Simulation summary

At the r2SCAN+rVV10 level, MgCaBaSbAs (#36) shows an electron effective mass along a of 0.16 m_0, an electron effective mass along the c axis of 0.78 m_0 and an electron effective mass along b of 0.94 m_0.
According to r2SCAN+rVV10, PrHBrCl (#160) has an effective mass of electrons in the (001) plane of 1.2 m_0 and an electron effective mass along the c axis of 4.5 m_0.
According to r2SCAN+U, Ni$_2$AgAsO$_6$ (#146) has an effective mass of electrons in the (001) plane of 6.7 m_0 and an electron effective mass along the c axis of 26 m_0.
According to r2SCAN+U, OsMnSb$_2$O$_6$ (#14) has an electron effective mass along b of 1.6 m_0, a conduction-band effective mass along the bc-plane normal of 2.2 m_0 and an electron effective mass along the c axis of 4.4 m_0.
At the r2SCAN+rVV10 level, C$_{12}$H$_{28}$B$_{10}$Si$_2$ (#12) shows an effective electron mass at 3° to the a* axis of 3.4 m_0, an electron effective mass in a direction tilted 3 degrees from the c axis of 4.4 m_0 and an electron effective mass along b of 5.0 m_0.
At the r2SCAN+U level, MnHoTeO$_6$ (#15) shows an electron effective mass along b of 6.8 m_0 and an electron effective mass at 20° from [101] of 23 m_0.
According to r2SCAN+U, NaMn(CO3)2 (P-1) has an electron effective mass along a of 6.5 m_0.
At the r2SCAN meta-GGA level, CaO$_2$ (#15) shows an electron effective mass in a direction tilted 26 degrees from the c axis of 0.69 m_0, an electron effective mass along b of 3.0 m_0 and an effective electron mass at 26° to the a* axis of 8.7 m_0.
At the r2SCAN meta-GGA level, AlCa$_3$As$_3$ (#62) shows an electron effective mass along b of 0.16 m_0, an electron effective mass along a of 0.71 m_0 and an electron effective mass along the c axis of 1.4 m_0.
According to r2SCAN+rVV10, SnBi$_4$S$_7$ (#11) has an electron effective mass along b of 0.18 m_0, a m$_e$* at 20° from a of 0.51 m_0 and an electron effective mass at 8° from [101] of 2.3 m_0.
According to r2SCAN meta-GGA, Sr2Cu3O5 (Cmmm) has an electron effective mass along a of 1.3 m_0, an electron effective mass along b of 7.9 m_0 and an electron effective mass along the c axis of 22 m_0.
At the r2SCAN+U level, Mn$_3$O$_4$F$_2$ (#14) shows an electron effective mass at 11° from [101] of 0.89 m_0, an electron effective mass along b of 3.9 m_0 and an electron effective mass at 10° from [10$\bar{1}$] of 4.5 m_0.
According to r2SCAN meta-GGA, Rb3LiCe2O6 (C2/m, #12) has an electron effective mass along a of 16 m_0 and an electron effective mass along b of 16 m_0.
According to r2SCAN+rVV10, ScHo$_2$K$_3$Te$_6$ (#12) has an electron effective mass along b of 0.49 m_0, a m$_e$* at 2° from a of 0.50 m_0 and an effective electron mass at 2° to the ab-plane normal of 0.97 m_0.
At the r2SCAN+U+rVV10 level, CrHgBr$_3$ (#148) shows an effective mass of electrons in the (001) plane of 4.5 m_0 and an electron effective mass along the c axis of 3.3 m_0.
At the r2SCAN meta-GGA level, Ca$_2$VO$_7$As (#8) shows an effective electron mass at 20° to the ab-plane normal of 6.2 m_0, an electron effective mass along b of 12 m_0 and a m$_e$* at 20° from a of 19 m_0.